Computed values

low-density a-InGaZnO₄ (ρ = 4.75 g/cm³), O atom (neighbours Ga at 1.84 Å (which has 4 O), Zn at 1.88 Å (3 O), In at 2.12 Å (5 O); 2.65 Å from the defect) at interstitial H (charge 0; as H on metal; nearest metals Zn at 1.6 Å, Ga at 3.5 Å, Ga at 4.1 Å, Ga at 4.2 Å and In at 4.4 Å) / LAK on r2SCAN geometries (remark: a learned potential made the glass; this form is never the stable one in HSE06) / s-channel spin population in the atom's projector augmented-wave sphere: 0.006 electrons / spin-up minus spin-down p occupancy of the atom's PAW sphere: 0.154 electrons